Computed values

A thin (10-10)-oriented layer of Al3PdIr2Zr3 (~12 Å thick, indexed on the ordered crystal's axes, outermost Zr replaced by Ta) was studied in DFT (LDA), where its vacuum work function equals 4.4 eV.